Computed values

crystal  space group  case  functional  remark  surface energy [J/m2]
tetragonal InMgCa(100)  #129  film 13.3 angstroms in thickness  HISS  doubtful: it includes the strain energy of another functional's geometry  0.76